Calculated properties

r2SCAN meta-GGA gives K3 Ni1 O2 [P42/mnm] a net moment of 0.2 μB/atom. DFT (PBE) predicts that B2 Mo1 Ta3 [Fmm2] has a net moment of 0.0 μB/atom. r²SCAN+U gives VReBr6 [P-31m] a net moment of 0.0 μB/atom. DFT (PBEsol) gives Cr4 Fe8 Y1 [I4/mmm] a net moment of 0.7 μB/atom. r2SCAN meta-GGA gives Al4 Mo2 Sc1 [I4/mmm] a net moment of 0.0 μB/atom. HSE06 hybrid DFT predicts that Ga3 P1 Se3 [Cm] has a net moment of 0.0 μB/atom. r2SCAN meta-GGA predicts that Ba2 Cs1 Lu1 O9 Pa2 [P-3m1] has a net moment of 0.0 μB/atom. r²SCAN+rVV10 gives Ba2 F2 Te1 [P4/mmm] a net moment of 0.0 μB/atom. DFT (PBE) predicts that Na3CoH6 [P21/c] has a net moment of 0.0 μB/atom. DFT (PBE) predicts that C2 Sc1 Ta1 [I41/amd] has a net moment of 0.0 μB/atom. DFT (PBE) gives Li2RaTe2 [I4/mmm] a net moment of 0.0 μB/atom. r²SCAN+rVV10 predicts that Fe2 Te1 [Cmcm] (remark: the magnetic order is undecided) has a net moment of 1.8 μB/atom. r²SCAN+U predicts that Co1 O5 Sr4 [P21/m] has a net moment of 0.0 μB/atom. r2SCAN meta-GGA predicts that Cu1 Fe4 Li1 O8 [R3m] has a net moment of 0.6 μB/atom. r2SCAN meta-GGA predicts that Cr1 Ga1 Mg1 S4 [Imma] has a net moment of 0.0 μB/atom. r²SCAN+U predicts that K3 O14 V5 [P31m] has a net moment of 0.0 μB/atom.